According to r2SCAN+rVV10, H dopant on the O site at the 180° (010) domain wall in orthorhombic Pca2_1 HfO2 (wall without tetragonal-mode reversal or polar-layer shift, one q = +1 defect per 53 Å² of wall, located at (0.25, 0.75, 0.25) in the non-polar parent cell, 3-fold O site) has a shortest bond of H (at its best place at the wall) of 2.08 Å, a Bader charge of H (at its best place at the wall) of -0.65 e, a shortest bond of H (in its preferred domain) of 2.10 Å and a Bader charge of H (in its preferred domain) of -0.65 e. At the r2SCAN level, an In atom (bonded to 4 O and 1 H; to 5 O without the defect; 1.97 Å from the defect) at an O vacancy holding two H (charge +2; as one H on metal and a hydroxyl; the missing O was bonded to 2 In and 1 Zn; nearest metals In at 2.0 Å, In at 2.3 Å, Zn at 2.7 Å, Ga at 3.4 Å and Ga at 3.6 Å) in amorphous InGaZnO4 (remark: such values missed their lab check, which had only other elements; a learned potential made the glass; the structure isn't a minimum in HSE06) shows a quadrupole coupling C_Q of ¹¹⁵In of -223 MHz and a field-gradient asymmetry η of 0.16. According to DD-PBE0, the O-site N dopant in amorphous InGaZnO (In/Ga/Zn = 2/1/2) (oxygen site, original nearest neighbors: Zn 1.96 Å, In 2.10 Å, In 2.18 Å, In 2.33 Å) (remark: a learned potential made the glass; not checked against measurements, and a related check on crystals missed; a single hole may be bound too weakly; one site in one model; may include the glass's own relaxation) has a transition level below conduction band (0/-1) of 0.86 eV and a transition level above valence band (0/-1) of 2.37 eV. According to r2SCAN, the (V_Ga + H_i) complex in wurtzite gallium(III) nitride (P63mc, No. 186) (total magnetic moment 2 μB for q = 0 and 1 μB for q = -1) (remark: the spin is unsure; from an extrapolated curve; such barriers missed their lab check, and real ones can be far lower) has a classical capture barrier from the configuration-coordinate curves (electron capture at charge 0) of 1.21 eV and a classical capture barrier from the configuration-coordinate curves (hole capture at charge -1) of 0.20 eV. According to PBEsol (partly with r2SCAN force constants) + T-matrix and Boltzmann transport, the H_i defect in rutile stannic oxide (charge state +1, free-carrier scattering neglected, defect concentration 1 × 10²⁰ cm⁻³, directionally averaged) (remark: the same calculation in r2SCAN missed its lab check on dopants that give free carriers; the defect's scattering is probably a little low) has a lattice thermal conductivity at 300 K (with only the defect's force-constant change, as if it had no mass) of 33.8 W/(m K). At the HSE06 level, extra H atom at an interstitial site near the amorphous SiO2/amorphous InGaZnO4 interface (on the a-SiO2 side, 6.0 Å from interface 2, bonds: 1 O at charge +1, 1 Si at charge -1) (remark: one site in one model; its depth differs with its charge; this method missed its lab check) shows an effective correlation energy U (charge 0) of -3.11 eV. At the PBEsol ΔSCF on HSE06 geometries level, an N atom (bonded to 1 H at 1.02 Å and 2 Si at 1.74 to 1.75 Å; 4.6 Å into the amorphous Si2N2O from the interface) in a stack of Si2N2O-on-silicon system with (001) substrate orientation (remark: atoms' shifts narrowly missed their lab check; one small model of the interface) shows a core-level N 1s binding-energy shift (relative to the mean line inside the amorphous Si2N2O) of 0.56 eV, an initial-state part of the N 1s shift (relative to the mean line inside the amorphous Si2N2O) of 0.26 eV and a final-state (screening) part of the N 1s shift (relative to the mean line inside the amorphous Si2N2O) of 0.30 eV. According to PBE0-D3(BJ)//ωB97X-D3(BJ), the gas-phase dissociative ionization e⁻ + MoMe2 → MoMe⁺ + CH3 + 2 e⁻ (remark: not checked against measurements) has a thermochemical threshold energy at 0 K of 9.63 eV. At the ωB97X-D3(BJ) level, gaseous SnEtCl2⁻ (singlet, anion of: dichloro(ethyl)tin) shows a Sn-C distance (center to ligand) of 2.204 Å, a Sn-Cl distance (center to ligand) of 2.484 Å, a C-Sn-Cl angle of 93 degrees and a Cl-Sn-Cl angle of 98 degrees. According to ωB97M-V/SMD//B3LYP-D4, HCl-induced splitting of Sc(OH)F(H2O)-OSc(OH)2(H2O) (Sc2O3 model cluster) at its Sc–O bond under aqueous conditions (3 additional explicit water molecules, 1 M preassociated etchant, incoming ligand binds to the metal first) (remark: this method missed its lab check; the vibrations don't confirm a saddle; includes the metal's uptake of water; the metal may hold too few waters; forms with a further bridge, which can be much lower, were left out) has a Gibbs energy of the first transition state relative to the separated reactants (Sc-Cl forms, 25 °C) of -85.4 kJ/mol. According to HSE06, the In_Nb defect in ζ-niobium(V) oxide has an emission width at 300 K (electron capture at charge -1) of 0.80 eV. At the scalar-relativistic r2SCAN level, an isolated pair of neutral In and I atoms (lowest electronic state found, classical scattering by the repulsive part of the potential, I striking In at rest, by laboratory energy) (remark: not checked against measurements) shows a nuclear stopping cross section (at 211 eV) of 594 eV Å², a nuclear stopping cross section (at 632 eV) of 1160 eV Å², a nuclear stopping cross section (at 2105 eV) of 2200 eV Å² and a nuclear stopping cross section (at 6316 eV) of 3530 eV Å².